Calculated properties

DFT (r2SCAN) gives Sr2MnPd3Ge4 [P-4m2] a shortest Pd–Ge bond length of 2.54 Å, a shortest Mn–Ge bond length of 2.56 Å and a shortest Sr–Pd bond length of 3.34 Å.
r2SCAN+rVV10 predicts that Pb₃Sb₂Te₂S₄ [R-3m, rhombohedral] has a shortest Sb–S bond length of 2.94 Å, a shortest Pb–S bond length of 2.96 Å and a shortest Sb–Te bond length of 2.97 Å.
r2SCAN+U predicts that FeCu₂Ba₂O₆ [C2/m, monoclinic] has a shortest Cu–O bond length of 1.82 Å, a shortest Fe–O bond length of 1.96 Å and a shortest Ba–O bond length of 2.66 Å.
DFT (r2SCAN) gives Ag₂MgSr₂ [C2/m, monoclinic] a shortest Mg–Ag bond length of 2.83 Å, a shortest Ag–Ag bond length of 2.84 Å and a shortest Sr–Ag bond length of 3.32 Å.
r2SCAN+rVV10 gives C₅H₁₀Cl₂CuN₄ [P-1, triclinic] a shortest C–H bond length of 1.07 Å, a shortest N–N bond length of 1.31 Å, a shortest C–N bond length of 1.32 Å, a shortest Cu–N bond length of 1.99 Å and a shortest Cu–Cl bond length of 2.27 Å.
DFT (r2SCAN) gives SnLaOS₂ [P4/nmm, tetragonal] a shortest La–O bond length of 2.36 Å and a shortest Sn–S bond length of 2.42 Å.
r2SCAN+rVV10 predicts that C15H15NO [P21] has a shortest H–O bond length of 1.00 Å, a shortest H–N bond length of 1.02 Å, a shortest C–H bond length of 1.08 Å, a shortest C–C bond length of 1.39 Å and a shortest C–O bond length of 1.41 Å.
DFT (r2SCAN) gives Hf2ZrIrCu2Al3 [Amm2] a shortest Cu–Al bond length of 2.49 Å, a shortest Ir–Al bond length of 2.58 Å, a shortest Hf–Ir bond length of 2.72 Å and a shortest Zr–Ir bond length of 2.76 Å.
DFT (r2SCAN) predicts that Au₂CeNa₂Se₄ [C2/m, monoclinic] has a shortest Au–Se bond length of 2.53 Å, a shortest Ce–Se bond length of 2.90 Å and a shortest Na–Au bond length of 3.05 Å.
r2SCAN+rVV10 predicts that UAc₃Tl₃S₈ [R-3m, rhombohedral] has a shortest U–S bond length of 2.74 Å, a shortest Ac–S bond length of 2.96 Å and a shortest Tl–S bond length of 3.26 Å.
DFT (r2SCAN) predicts that Sc₈CTe₄S₃ [R-3m, rhombohedral] has a shortest Sc–C bond length of 2.35 Å, a shortest Sc–S bond length of 2.57 Å and a shortest Sc–Te bond length of 2.92 Å.
r2SCAN+rVV10 predicts that C₁₆H₁₅N₃O₄ [P-1, triclinic] has a shortest H–N bond length of 1.02 Å, a shortest C–H bond length of 1.08 Å, a shortest C–O bond length of 1.23 Å, a shortest O–N bond length of 1.23 Å and a shortest C–C bond length of 1.38 Å.
DFT (r2SCAN) gives PdK₂F₈ [C2/m, monoclinic] a shortest Pd–F bond length of 1.86 Å, a shortest F–F bond length of 1.92 Å and a shortest K–F bond length of 2.64 Å.
DFT (r2SCAN) gives Au₂Ag₃Pt₂ [C2/m, monoclinic] a shortest Pt–Pt bond length of 2.80 Å, a shortest Pt–Au bond length of 2.81 Å, a shortest Pt–Ag bond length of 2.82 Å and a shortest Ag–Au bond length of 2.85 Å.
DFT (r2SCAN) gives Co₂NdB₂ [I4/mmm, tetragonal] a shortest Co–B bond length of 1.97 Å and a shortest Nd–B bond length of 3.01 Å.
r2SCAN+rVV10 gives PbK₂GeBr₆ [R3, rhombohedral] a shortest Ge–Br bond length of 2.79 Å, a shortest Pb–Br bond length of 2.98 Å and a shortest K–Br bond length of 3.24 Å.
DFT (r2SCAN) predicts that Ca₂Sr₃Ba₃ [Pmmm, orthorhombic] has a shortest Sr–Ca bond length of 4.12 Å, a shortest Ba–Sr bond length of 4.15 Å and a shortest Ba–Ba bond length of 4.20 Å.
DFT (r2SCAN) gives AlZr₃C [Cmcm, orthorhombic] a shortest Zr–C bond length of 2.30 Å and a shortest Zr–Al bond length of 2.93 Å.
DFT (r2SCAN) predicts that Ir₂Zr₂Ca [I4/mmm, tetragonal] has a shortest Ir–Ir bond length of 2.56 Å, a shortest Zr–Ir bond length of 2.69 Å and a shortest Ca–Ir bond length of 3.44 Å.
DFT (r2SCAN) gives Mg2RuGa3 [Cmcm] a shortest Ru–Ga bond length of 2.52 Å and a shortest Mg–Ga bond length of 2.93 Å.
DFT (r2SCAN) predicts that Cu₂NiSc [I-4m2, tetragonal] has a shortest Ni–Cu bond length of 2.64 Å and a shortest Sc–Cu bond length of 2.64 Å.
DFT (r2SCAN) gives IrNi₂Mn [I-4m2, tetragonal] a shortest Mn–Ni bond length of 2.57 Å and a shortest Ni–Ir bond length of 2.57 Å.
DFT (r2SCAN) predicts that CmSbO₄ [P2₁/c, monoclinic] has a shortest Sb–O bond length of 1.94 Å and a Cm–O nearest-neighbor distance of 2.30 Å.
DFT (r2SCAN) predicts that Sn₄Au₄Sr₃ [Immm, orthorhombic] has a shortest Au–Sn bond length of 2.71 Å, a shortest Sr–Au bond length of 3.46 Å and a shortest Sr–Sn bond length of 3.49 Å.